Calculated properties

## InRu₅V₄ (P4/mmm)
r2SCAN results
bulk resistivity times mean free path along the axis where the product is largest: 52.0 ×10⁻¹⁶ Ω m²
transport spin polarisation: 12 %